Computed values

hexagonal germanium oxide, O-site vacancy paired with Ge-site Y, charge +1, atom: O with 1 Ge at 1.71 Å and 1 Y at 2.07 Å, 2.1 Å from the defect by HSE06 ΔSCF on r²SCAN geometries (remark: such values missed their lab check) => O 1s XPS chemical shift relative to the defect-free host -1.15 eV